Simulation summary

Q: What does SCAN give for the (112̄0) surface plane of ordered CdSe₀.₅Te₀.₅ (P3m1) (film 8.9 angstroms in thickness)?
A: The ionization energy is 5.81 eV.